Calculated properties

DFT (r2SCAN) run on hexagonal CaIr₆Ge₃Si [P6̄m2, hexagonal] finished: absorption of a small sphere in water (400 to 700 nm) = 13 μm²/μm³, absorption of a small sphere in water (700 to 1350 nm) = 4.7 μm²/μm³